Calculated properties

PBEsol at r²SCAN's lattice gives a B substitutional on Si complexed with a N monovacancy (B<sub>Si</sub>–V<sub>N</sub>) in beta-Si<sub>3</sub>N<sub>4</sub> (charge +2, Cs symmetry) a mean B–N distance (defect B to 3 N neighbours) of 1.485 Å.